Calculated properties

Compound	Symmetry	Case	Theory	Remark	Result
TaSe2	R-3m	sheet, 1 layer	rVV10	-	near-Fermi-level density of states (DOS, window half-width ≈ 0.2 eV) 0.627 states/eV per atom
AgAlCo	I4mm	(110) surface, film thickness 8.2 Å	PBEsol	-	surface energy γ 1.74 J/m2
AgAl2Ti	I-4m2	(100) surface, film thickness 9.7 Å	r2SCAN+SOC	-	near-Fermi-level density of states (DOS, window half-width ≈ 0.2 eV) 0.895 states/eV per atom
AgCuNiSn	R-3m	-	HSEsol	-	near-Fermi-level density of states (DOS, window half-width ≈ 0.4 eV) 0.318 states/eV per atom
Zr2TaMoC4	R3m	(11-20) surface, 6.4 Å film	r2SCAN+SOC	doubtful: it includes the strain energy of another functional's geometry	surface energy γ 3.01 J/m2
AuNiPd2	P4/mmm	Li_Au, 1/8 substitution	PBEsol	-	unit-cell edge length a 2.760 Å; cell length c 7.383 Å; ⟨d⟩ from the doped site to its 12 NNs 2.775 Å; relative change in mean atomic volume -0.908 %
GaInSb2	C222	Hg_In, 1/8 substitution	PBEsol	-	near-Fermi-level density of states (DOS, window half-width ≈ 0.4 eV) 0.396 states/eV per atom
RuCoNi2	P-6m2	(11-20) surface, 7.6 Å film	HSE06	doubtful: the run may have ended in a false, metastable or unconverged electronic or spin state	work function 4.06 eV